CsTlTe₂ (cesium thallium telluride) in I4̄m2, tetragonal
functional: r²SCAN
magnetic moment per atom: 0.00 μB/atom

UAl4 in Imma
functional: r²SCAN
magnetic moment per atom: 0.00 μB/atom

lithium tellurate (Li₂TeO₄) in Cmmm, orthorhombic
functional: r2SCAN+rVV10
magnetic moment per atom: 0.00 μB/atom

Cs₃W₂Br₉ (cesium tungsten bromide) in R3m, rhombohedral
functional: r2SCAN+rVV10
magnetic moment per atom: 0.43 μB/atom

SbO2 in Pmmn
functional: GGA-PBE
magnetic moment per atom: 0.00 μB/atom

KCuSe in R3m
functional: r²SCAN
magnetic moment per atom: 0.00 μB/atom

InMo₄S₈ (indium molybdenum sulfide) in F4̄3m, cubic
functional: r²SCAN
magnetic moment per atom: 0.08 μB/atom

CsScS₄H₄ in C2/m, monoclinic
functional: r2SCAN+rVV10
magnetic moment per atom: 0.00 μB/atom

Ti₆Si₂B in P6̄2m, hexagonal
functional: r²SCAN
magnetic moment per atom: 0.00 μB/atom

TlHgF₃ (thallium mercury fluoride) in R3c, rhombohedral
functional: HSE
magnetic moment per atom: 0.00 μB/atom

SrCa₄O₅ (strontium calcium oxide) in Immm, orthorhombic
functional: HSE
magnetic moment per atom: 0.00 μB/atom

Ti₄N₅ (titanium nitride) in I4/m, tetragonal
functional: GGA-PBE
magnetic moment per atom: 0.00 μB/atom

Li₂CdCl₄ (lithium cadmium chloride) in Cm, monoclinic
functional: r2SCAN+rVV10
magnetic moment per atom: 0.00 μB/atom

SrCu₂Ge₂ (strontium copper germanide) in I4/mmm, tetragonal
functional: r²SCAN
magnetic moment per atom: 0.00 μB/atom

VTcF6 in R-3
functional: PBE+U
magnetic moment per atom: 0.00 μB/atom

intermetallic LaAgAu in I4mm, tetragonal
functional: r²SCAN
magnetic moment per atom: 0.00 μB/atom

CuY₂Te₃Cl in P3m1, trigonal
functional: r²SCAN
magnetic moment per atom: 0.00 μB/atom

intermetallic LiCaAl₄ in F4̄3m, cubic
functional: r²SCAN
magnetic moment per atom: 0.00 μB/atom

TmPd₆Sb (thulium palladium antimonide) in Fm3̄m, cubic
functional: r²SCAN
remark: 4f moments left out
magnetic moment per atom: 0.00 μB/atom

CaEr₂O₄ (calcium erbium oxide) in Fd3̄m, cubic
functional: r²SCAN
remark: 4f moments left out
magnetic moment per atom: 0.00 μB/atom

Tl₂TcF₆ (thallium technetium fluoride) in P3̄m1, trigonal
functional: r2SCAN+rVV10
magnetic moment per atom: 0.00 μB/atom

NiRuCl6 in P312
functional: r2SCAN+U
magnetic moment per atom: 0.00 μB/atom

PrFeSi (praseodymium iron silicide) in P4/nmm, tetragonal
functional: GGA-PBE
remark: 4f moments left out
magnetic moment per atom: 0.00 μB/atom

Cd₃AsI₃ in Cmc2₁, orthorhombic
functional: GGA-PBE
magnetic moment per atom: 0.00 μB/atom

AlTlSBr₂ in P2₁, monoclinic
functional: r2SCAN+rVV10
magnetic moment per atom: 0.00 μB/atom

Ba₂Ca₂Fe₄O₉ (barium calcium iron oxide) in I4/mmm, tetragonal
functional: r²SCAN
magnetic moment per atom: 0.00 μB/atom

intermetallic Sc₂Mg₄Ga₃ in Amm2, orthorhombic
functional: r²SCAN
magnetic moment per atom: 0.00 μB/atom

intermetallic Mg₃Au₂In₃Ga in I4mm, tetragonal
functional: GGA-PBE
magnetic moment per atom: 0.00 μB/atom

Rb₂Mn₅Te₆ (rubidium manganese telluride) in F222, orthorhombic
functional: GGA-PBE
magnetic moment per atom: 0.38 μB/atom

Rh6IrB3 in P63mc
functional: r²SCAN
magnetic moment per atom: 0.00 μB/atom

intermetallic KPt₂Be₂ in I4/mmm, tetragonal
functional: r²SCAN
magnetic moment per atom: 0.00 μB/atom

Ti5ReSi4 in P4/m
functional: r²SCAN
magnetic moment per atom: 0.00 μB/atom